{"formula": "YLaAl4", "sg": "F-43m", "xc": "HSE", "remark": "doubtful: it includes the strain energy of another functional's geometry", "formation enthalpy [eV atom⁻¹]": -0.6}
{"formula": "Ta2Mo5", "sg": "R-3m", "xc": "r²SCAN", "formation enthalpy [eV atom⁻¹]": -0.2}
{"formula": "TaMoCo3Cu", "sg": "R3m", "xc": "MACE-MPA-0 (machine-learned potential)", "formation enthalpy [eV atom⁻¹]": 0.0}
{"formula": "HgAlInSe2Te2", "sg": "C2", "xc": "MS0", "remark": "doubtful: it includes the strain energy of another functional's geometry", "formation enthalpy [eV atom⁻¹]": -0.5}
{"formula": "In2NbSbO8", "sg": "P2", "xc": "LAK", "formation enthalpy [eV atom⁻¹]": -2.2}
{"formula": "Ba4CaO5", "sg": "I4/m", "xc": "r²SCAN", "formation enthalpy [eV atom⁻¹]": -2.8}
{"formula": "Tl2SnBr6", "sg": "Fm-3m", "xc": "r²SCAN", "formation enthalpy [eV atom⁻¹]": -1.0}
{"formula": "Ag4Sn", "sg": "C2/m", "xc": "MS-PBEl", "formation enthalpy [eV atom⁻¹]": 0.0}
{"formula": "Ca4Ir2NiPtN4", "sg": "Fmmm", "xc": "r²SCAN", "formation enthalpy [eV atom⁻¹]": -0.8}
{"formula": "NiTeO", "sg": "P4/nmm", "xc": "GGA-PBEsol", "formation enthalpy [eV atom⁻¹]": -0.4}
{"formula": "TiVNi8", "sg": "Pmmm", "xc": "r²SCAN", "formation enthalpy [eV atom⁻¹]": -0.1}
{"formula": "Na4CuBr5", "sg": "R3m", "xc": "GGA-PBEsol", "formation enthalpy [eV atom⁻¹]": -1.3}
{"formula": "SnPbSi4CGe5", "sg": "R3", "xc": "LDA", "remark": "doubtful: it includes the strain energy of another functional's geometry", "formation enthalpy [eV atom⁻¹]": 0.3}
{"formula": "Cu2ZnSnSeTe3", "sg": "Ama2", "xc": "PET-OMat-S (machine-learned potential)", "formation enthalpy [eV atom⁻¹]": -0.3}
{"formula": "Al2Ga2N3As", "sg": "P3m1", "xc": "r²SCAN", "formation enthalpy [eV atom⁻¹]": -0.7}
{"formula": "BeHgPbSe4", "sg": "I-4", "xc": "HSE", "formation enthalpy [eV atom⁻¹]": -0.4}
{"formula": "In3Sc2P5", "sg": "R-3m", "xc": "vdW-DF3-opt1", "remark": "doubtful: it includes the strain energy of another functional's geometry", "formation enthalpy [eV atom⁻¹]": -0.5}
{"formula": "HgGa4As4S", "sg": "R3m", "xc": "HSE", "formation enthalpy [eV atom⁻¹]": -0.4}
{"formula": "Mo2Ti3Hf2N7", "sg": "R3m", "xc": "GGA-PBEsol", "formation enthalpy [eV atom⁻¹]": -1.4}
{"formula": "Ba2SrScTi2O9", "sg": "P-3m1", "xc": "LDA", "formation enthalpy [eV atom⁻¹]": -3.4}
{"formula": "Bi2SbAsS6Se2", "sg": "P1", "xc": "PET-MAD-S 1.6 (machine-learned potential)", "formation enthalpy [eV atom⁻¹]": -0.2}
{"formula": "Sc5Tl3", "sg": "P4/mmm", "xc": "AM05", "remark": "doubtful: it includes the strain energy of another functional's geometry", "formation enthalpy [eV atom⁻¹]": -0.3}
{"formula": "CuRuTi2", "sg": "P4/mmm", "xc": "r²SCAN", "formation enthalpy [eV atom⁻¹]": -0.4}
{"formula": "CrVHfN3", "sg": "P3m1", "xc": "WC", "remark": "doubtful: it includes the strain energy of another functional's geometry", "formation enthalpy [eV atom⁻¹]": -1.2}
{"formula": "AuAg3", "sg": "Pmm2", "xc": "SCAN+rVV10", "formation enthalpy [eV atom⁻¹]": 0.0}
{"formula": "Hg3Zn2Se5", "sg": "R3m", "xc": "HSE", "remark": "doubtful: it includes the strain energy of another functional's geometry", "formation enthalpy [eV atom⁻¹]": -0.5}
{"formula": "Mg3Be3Se5Te", "sg": "P3m1", "xc": "HSE", "formation enthalpy [eV atom⁻¹]": -1.0}
{"formula": "WNbSi4C6", "sg": "P3m1", "xc": "r²SCAN", "formation enthalpy [eV atom⁻¹]": 0.0}
{"formula": "V4PbC2As", "sg": "P-6m2", "xc": "r2SCAN-L", "formation enthalpy [eV atom⁻¹]": -0.4}
{"formula": "RuN3O3Br", "sg": "P6_3mc", "xc": "SevenNet-0 (machine-learned potential)", "remark": "doubtful: it includes the strain energy of another functional's geometry", "formation enthalpy [eV atom⁻¹]": -0.2}
{"formula": "AgLi2IrH6", "sg": "P-3m1", "xc": "SevenNet-0 (machine-learned potential)", "formation enthalpy [eV atom⁻¹]": -0.3}
{"formula": "MnCo3Pt2Ni2", "sg": "P-4m2", "xc": "LDA", "formation enthalpy [eV atom⁻¹]": 0.0}